Task: estimate the r2SCAN meta-GGA result for the oxygen vacancy with an added fluorine atom near the interface of SiO2 deposited on the polar faces of GaN (0.7 Å into the amorphous SiO2 from interface 1, the Ga face, (0001), of GaN against SiO2) (remark: one site in one model; not checked against measurements).
Answer: binding energy (positive if bound) relative to interstitial F 4.2 Å into the amorphous SiO2 (Fermi level at the VBM of GaN) 3.60 eV